DFT results

Ni1 Sb2 U1 (space group P4/nmm, tetragonal), (101) surface, slab thickness = 7.7 Å / DFT (PBEsol) / γ_surf 1.17 J/m^2
Ga1 Pd1 Rh1 (space group I4mm, tetragonal), (110) surface, slab thickness = 12.3 Å / PET-OMAD-S (machine-learned potential) / γ_surf 1.56 J/m^2
Ag4 Se5 Sn1 (space group I4/m, tetragonal), (001) surface, slab thickness = 10.9 Å / BEEF-vdW (remark: doubtful: it includes the strain energy of another functional's geometry) / γ_surf 0.27 J/m^2
ordered In₀.₅Al₀.₅Bi (space group I4̄2d, tetragonal), (110) surface, slab thickness = 4.6 Å / PET-OMAD-S (machine-learned potential) / γ_surf 0.35 J/m^2
Ag2 Cu3 (space group R3̄m, rhombohedral), (101̄1) surface, slab thickness = 7.0 Å / EAM (force field) / γ_surf 1.07 J/m^2
Mo1 Nb2 Zr1 (space group P4/mmm, tetragonal), (110) surface, slab thickness = 6.8 Å / DFT (PBEsol) / γ_surf 2.25 J/m^2
Ga1 Ni1 Zr1 (space group P6̄2m, hexagonal), (101̄0) surface, slab thickness = 5.9 Å / DFT (PBEsol) / γ_surf 2.37 J/m^2
N3 Nb2 Ti1 (space group P6̄m2, hexagonal), (112̄0) surface, slab thickness = 5.8 Å / r2SCAN meta-GGA / γ_surf 2.89 J/m^2
Ag5 Ba1 Ga2 (space group Immm, orthorhombic), (010) surface, slab thickness = 7.5 Å / WC (remark: doubtful: it includes the strain energy of another functional's geometry) / γ_surf 0.93 J/m^2
Ga1 Ti3 (space group Pm3̄m, cubic), (111) surface, slab thickness = 11.5 Å / PET-MAD-S 1.6 (machine-learned potential) / γ_surf 2.04 J/m^2
Ga1 K1 Po2 (space group I4/mcm, tetragonal), (101) surface, slab thickness = 5.5 Å / HISS (remark: doubtful: it includes the strain energy of another functional's geometry) / γ_surf 0.13 J/m^2
Ag2 Ca1 Ge1 S4 (space group I222, orthorhombic), (100) surface, slab thickness = 10.2 Å / BEEF-vdW (remark: doubtful: it includes the strain energy of another functional's geometry) / γ_surf 0.21 J/m^2